| compound | space group | case | functional | result | experiment |
|---|---|---|---|---|---|
| GaSBr | - | 2D form | r²SCAN | computed E_g^dir 1.899 eV | - |
| monoclinic Sn₂O₃ (tin sesquioxide) | No. 14 | - | HSE06@PBE | computed E_g^dir 2.236 eV | - |
| hexagonal BiPd | No. 194 | - | r²SCAN | computed band gap 0.00 eV | BiPd (orthorhombic, Cmc21): band gap 0 eV (a metal, no gap) |
| Sn3GeSi2N8 | Pm | -1% biaxial strain in the (100) plane | PBE | cell parameter a 8.340 Å; cell length b 3.172 Å; unit-cell parameter c 8.265 Å; ρ 5.188 g cm⁻³; mean nearest-neighbor separation 1.851 Å; smallest first-neighbour distance of nitrogen 1.728 Å | - |